DFT results

compound & symmetry & case & functional & remark & result \\
\hline
wurtzite BeO & P63mc & vacancy of O, in its lowest form at each charge & HSE & not checked against measurements & charge-state +1 relaxation volume, Fermi level pinned to the valence band edge 1.7 Å³; relaxation volume at charge +1, Fermi level at the bottom of the conduction band 9.7 Å³; change in formation energy per unit tensile biaxial strain in the (001) plane for charge state +1 with the Fermi level at the valence band maximum 13 meV/%; strain derivative of the defect formation energy under uniaxial tension along [100], charge state +1, Fermi level at the VBM 5 meV/% \\
Au & Fm-3m & interstitial F & r²SCAN & - & Ω$_{rel}$ (supercell size: 216 sites) 20.2 Å³; minimum interatomic distance between the defect atom and Au 2.26 Å; QTAIM charge of the F defect atom -0.68 e \\
bcc W & - & In–vacancy pair, in the lowest-energy configuration along its migration path & GGA-PBEsol & this method missed its lab check & Ω$_{rel}$ -2.3 Å³ \\
ordered Hf$_{0.5}$Zr$_{0.5}$O$_{2}$ & No. 7 & substitutional Mg on the Hf site neighboring a H interstitial, chemically ordered alloy, most stable configuration at every charge state & r²SCAN & not checked against measurements & charge-state -1 relaxation volume, Fermi level pinned to the valence band edge 1.9 Å³; relaxation volume at charge -1, Fermi level at the bottom of the conduction band -0.2 Å³; change in formation energy per unit tensile biaxial strain in the (001) plane for charge state -1 with the Fermi level at the valence band maximum -2 meV/%; strain derivative of the defect formation energy under uniaxial tension along [100], charge state -1, Fermi level at the VBM 16 meV/% \\
theta-CuAl$_{2}$ & - & substitutional Ru on the Al site & RPBE & not checked against measurements & Ω$_{rel}$ -6.1 Å³; slope of the defect formation energy versus biaxial strain in the (001) plane (tensile positive) -31 meV/%; strain derivative of the defect formation energy under uniaxial tension along [100] -10 meV/% \\
zinc blende InP & No. 216 & substitutional As on the In site, lowest-energy configuration for each charge state & r²SCAN & - & charge-state +2 relaxation volume, Fermi level pinned to the valence band edge -4.3 Å³; relaxation volume at charge +2, Fermi level at the bottom of the conduction band 23.1 Å³; change in formation energy per unit tensile biaxial strain in the (001) plane for charge state +2 with the Fermi level at the valence band maximum 17 meV/%; strain derivative of the defect formation energy under uniaxial tension along [110], charge state +2, Fermi level at the VBM 8 meV/% \\
Ru$_{2}$Si & No. 62 & Ru monovacancy, Ru site, Wyckoff 4c, nearest neighbor Si, d$_{NN}$ = 2.45 Å & r²SCAN & - & Ω$_{rel}$ (supercell size: 192 sites) -3.5 Å³; minimum distance between the vacant lattice site and Si 2.42 Å \\
alpha-Al2O3 & R-3c & interstitial Ni, in the lowest form on its migration path & GGA-PBEsol & not checked against measurements & Ω$_{rel}$ at q = 0 12.4 Å³ \\